* Pt(111) with 8.4 F/nm² on the terrace, etch step *PtF4 + *F → PtF5(g) (the Pt is an adatom, and takes F from the terrace), in-plane supercell area: 1.07 nm2: r²SCAN+rVV10 (remark: its electronic state is in doubt) interatomic Pt-F distance in the activated complex (bond made by the reaction) 2.38 angstrom, Pt–F distance at the saddle point, shorter of two bonds broken by the reaction 1.99 angstrom, Pt–F distance at the saddle point, longer of two bonds broken by the reaction 3.37 angstrom, lower bound for the TS imaginary mode (magnitude) 164 cm-1